DFT results

[r2SCAN] cubic CuMnCr4S8 (space group F-43m, No. 216): Cu magnetic moment = -0.18 Bohr magnetons, Mn magnetic moment = 4.00 Bohr magnetons, Cr magnetic moment = 2.80 Bohr magnetons
[r2SCAN] tetragonal CaNiGe (space group P4/nmm, No. 129): average QTAIM atomic volume of Ca = 14.8 Å^3, average QTAIM atomic volume of Ni = 14.7 Å^3, average QTAIM atomic volume of Ge = 27.7 Å^3
[r2SCAN] tetragonal Sc2Mg2Fe (space group I4/mmm, No. 139): Sc-3d N(EF) per eV per Sc atom = 0.54, Fe-3d N(EF) per eV per Fe atom = 1.13
[r2SCAN] Ca4LaPd5 (space group P4/mmm): spectral width of the hyperbolic regime = 0.00 eV, avg. Im ε_inter for λ from 800 to 2500 nm = 36